Calculated properties

With PBEsol on HSE06 geometries, we obtain for a Fe atom occupying a Ga lattice site (Fe_Ga) in beta-gallium oxide [No. 12] (charge -1, spin 2, on the Ga site with 6 O at a mean 2.00 Å, about Cs symmetry, nucleus: O with 2 Ga at 1.81 Å and 1 Fe at 2.01 Å, 2.01 Å from the atom with the most spin) a Fermi contact hyperfine coupling a_iso of ¹⁷O of -15.7 MHz, an anisotropic part b of the ¹⁷O hyperfine interaction (A∥ = a_iso + 2b) of -1.29 MHz, an eQV_zz/h at the ¹⁷O nucleus of 5.72 MHz and a Voronoi atomic spin population ρ of 0.091 electrons. Calculations on Sn on Si's site next to interstitial Na in alpha-quartz SiO2 [P3221] (charge 0, spin 1/2, about C1 symmetry, nucleus: O with 1 Si at 1.59 Å and 1 Sn at 1.99 Å, 1.99 Å from the atom with the most spin) with DD-PBE0 on HSE06 geometries yield a Fermi contact hyperfine coupling a_iso of ¹⁷O of -106 MHz, an anisotropic part b of the ¹⁷O hyperfine interaction (A∥ = a_iso + 2b) of -27.3 MHz, an eQV_zz/h at the ¹⁷O nucleus of 4.12 MHz and a Voronoi atomic spin population ρ of 0.161 electrons. With r²SCAN on HSE06 geometries, we obtain for Tc on Zr's site in monoclinic ZrO2 [P21/c] (charge +1, spin 1, about C1 symmetry, nucleus: O with 1 Tc at 1.97 Å and 2 Zr at 2.13 to 2.17 Å, 1.97 Å from the atom with the most spin) (remark: in a test radical the isotropic part was over 25% off the all-electron value) a Fermi contact hyperfine coupling a_iso of ¹⁷O of -6.46 MHz and an anisotropic part b of the ¹⁷O hyperfine interaction (A∥ = a_iso + 2b) of -6.11 MHz. Calculations on an Y–F defect pair (Y_Hf–F_O) in HfSiO4 (hafnium silicate) [No. 141] (charge +1, spin 1/2, about Cs symmetry, nucleus: O with 1 Si at 1.61 Å, 1 Y at 2.20 Å and 1 Hf at 2.23 Å, 2.98 Å from the atom with the most spin, mean of 2 alike) with HSE06 hybrid DFT yield a Fermi contact hyperfine coupling a_iso of ¹⁷O of -3.47 MHz, an anisotropic part b of the ¹⁷O hyperfine interaction (A∥ = a_iso + 2b) of -4.84 MHz, a Voronoi atomic spin population ρ of 0.026 electrons, a s contribution to the site's PAW-sphere spin magnetisation of 0.001 electrons and a local p-channel spin population (PAW-sphere projection) of 0.025 electrons. With DD-PBE0 on HSE06 geometries, we obtain for a Hg atom occupying a Hf lattice site (Hg_Hf) in monoclinic hafnium oxide [No. 14] (charge -1, spin 1/2, about C1 symmetry, nucleus: O with 2 Hf at 2.01 to 2.07 Å and 1 Hg at 2.12 Å, 2.69 Å from the atom with the most spin) a Fermi contact hyperfine coupling a_iso of ¹⁷O of -49.7 MHz, an anisotropic part b of the ¹⁷O hyperfine interaction (A∥ = a_iso + 2b) of -35.0 MHz, an eQV_zz/h at the ¹⁷O nucleus of -5.73 MHz and a Voronoi atomic spin population ρ of 0.206 electrons. With HSE06 hybrid DFT, we obtain for a H–N defect pair (H_i–N_O) in MgO (magnesium oxide) (charge -1, spin 1/2, about Cs symmetry, nucleus: O with 1 H at 1.98 Å and 6 Mg at 2.05 to 2.19 Å, 1.98 Å from the atom with the most spin) (remark: this charge is never the stable one) a Fermi contact hyperfine coupling a_iso of ¹⁷O of -70.0 MHz, an anisotropic part b of the ¹⁷O hyperfine interaction (A∥ = a_iso + 2b) of -15.3 MHz, an eQV_zz/h at the ¹⁷O nucleus of -0.12 MHz, a Voronoi atomic spin population ρ of 0.089 electrons, a s contribution to the site's PAW-sphere spin magnetisation of 0.008 electrons and a local p-channel spin population (PAW-sphere projection) of 0.074 electrons. With r²SCAN on HSE06 geometries, we obtain for N on O's site next to Zn on Sn's site in rutile SnO2 [P42/mnm] (charge -2, spin 1/2, about C2v symmetry, nucleus: O with 3 Sn at 2.06 to 2.09 Å, 2.96 Å from the atom with the most spin, mean of 4 alike) (remark: in a test radical the isotropic part was over 25% off the all-electron value) a Fermi contact hyperfine coupling a_iso of ¹⁷O of -3.31 MHz and an anisotropic part b of the ¹⁷O hyperfine interaction (A∥ = a_iso + 2b) of -2.43 MHz. With PBEsol on HSE06 geometries, we obtain for a vacancy–W defect pair (V_Ga–W_In) in InGaZnO4 (IGZO) [No. 10] (Ga and Zn ordered in rows, charge -1, spin 1/2, on the In site with 6 O at a mean 2.19 Å, about C1 symmetry, nucleus: O with 1 W at 1.98 Å, 1 Zn at 2.08 Å and 2 In at 2.22 to 2.23 Å, 1.98 Å from the atom with the most spin) (remark: sensitive to the k-mesh) a Fermi contact hyperfine coupling a_iso of ¹⁷O of -5.01 MHz, an anisotropic part b of the ¹⁷O hyperfine interaction (A∥ = a_iso + 2b) of -5.54 MHz, an eQV_zz/h at the ¹⁷O nucleus of 0.92 MHz and a Voronoi atomic spin population ρ of 0.048 electrons. Calculations on Al on La's site next to Al on La's site in hexagonal La2O3 [P-3m1] (charge +1, spin 1/2, about C1 symmetry, nucleus: O with 1 Al at 1.77 Å and 3 La at 2.53 to 2.66 Å, 3.04 Å from the atom with the most spin, mean of 2 alike) with DD-PBE0 on HSE06 geometries yield a Fermi contact hyperfine coupling a_iso of ¹⁷O of -3.28 MHz, an anisotropic part b of the ¹⁷O hyperfine interaction (A∥ = a_iso + 2b) of -5.27 MHz, an eQV_zz/h at the ¹⁷O nucleus of -1.30 MHz and a Voronoi atomic spin population ρ of 0.028 electrons. With HSE06 hybrid DFT, we obtain for an Y–F defect pair (Y_Ti–F_O) in anatase titanium dioxide (charge +1, spin 1/2, about C2v symmetry, nucleus: O with 2 Ti at 2.13 to 2.14 Å and 1 Y at 2.33 Å, with the most spin) (remark: a lower, rearranged state exists) a Fermi contact hyperfine coupling a_iso of ¹⁷O of -48.8 MHz, an anisotropic part b of the ¹⁷O hyperfine interaction (A∥ = a_iso + 2b) of -130 MHz, an eQV_zz/h at the ¹⁷O nucleus of -14.7 MHz, an electric field gradient asymmetry parameter of 0.29, a Voronoi atomic spin population ρ of 0.897 electrons and a s contribution to the site's PAW-sphere spin magnetisation of 0.013 electrons. Calculations on N on O's site next to Si on Ge's site in rutile GeO2 [P42/mnm] (charge 0, spin 1/2, about C2v symmetry, nucleus: O with 3 Ge at 1.87 to 1.92 Å, 2.72 Å from the atom with the most spin, mean of 4 alike) with HSE06 hybrid DFT yield a Fermi contact hyperfine coupling a_iso of ¹⁷O of -6.04 MHz, an anisotropic part b of the ¹⁷O hyperfine interaction (A∥ = a_iso + 2b) of -3.02 MHz, an eQV_zz/h at the ¹⁷O nucleus of 7.87 MHz, an electric field gradient asymmetry parameter of 0.05, a Voronoi atomic spin population ρ of 0.016 electrons and a s contribution to the site's PAW-sphere spin magnetisation of 0.001 electrons. With HSE06 hybrid DFT, we obtain for F on O's site next to Mg on Ti's site in tetragonal SrTiO3 [I4/mcm] (charge 0, spin 1/2, on the O site with 4 Sr and 2 Ti at a mean 2.49 Å, about C1 symmetry, nucleus: O with 1 Ti at 2.02 Å, 1 Mg at 2.04 Å and 3 Sr at 2.72 to 2.83 Å, with the most spin) (remark: this charge is never the stable one; some of the distortion may be the host's own) a Fermi contact hyperfine coupling a_iso of ¹⁷O of -38.6 MHz, an anisotropic part b of the ¹⁷O hyperfine interaction (A∥ = a_iso + 2b) of -110 MHz, an eQV_zz/h at the ¹⁷O nucleus of -13.6 MHz, an electric field gradient asymmetry parameter of 0.11, a Voronoi atomic spin population ρ of 0.740 electrons and a s contribution to the site's PAW-sphere spin magnetisation of 0.010 electrons.